Simulation summary

cobalt monosilicide [P2_1/c, No. 14]
functional: OFR2
average DOS within approximately ±0.2 eV of the Fermi level: 0.159 states/eV per atom

SrMgZn2 [R-3m]
functional: DFT (LDA)
average DOS within approximately ±0.2 eV of the Fermi level: 0.596 states/eV per atom
avg. Fermi velocity v_F: 5.304 10⁵ m/s